DFT results

DFT-LDA run on SrGe2P2 in R-3m, #166 finished: DOS near E_F (about ±0.2 eV) = 0.068 states/eV per atom
r2SCAN+SOC run on Ti5Se4(110) in I4/m, #87, 13.6 Å thin film finished: DOS near E_F (about ±0.2 eV) = 0.667 states/eV per atom
DFT (PBEsol) run on SrMg2PtGa, slab cut parallel to the (100) plane, thickness ≈ 9 Å, Al substituted for the outermost Ga finished: DOS near E_F (about ±0.2 eV) = 0.546 states/eV per atom
HSE06 hybrid DFT run on CoPt2Ni(110) in Pmm2, #25, 4.3 Å thin film (remark: doubtful: the cells may be in different spin or electronic states, so their differences needn't come from the stated change) finished: DOS near E_F (about ±0.2 eV) = 0.285 states/eV per atom, spin polarisation in the vicinity of the Fermi level = 1.70 %, max. atomic spin moment m_s = 2.454 Bohr magnetons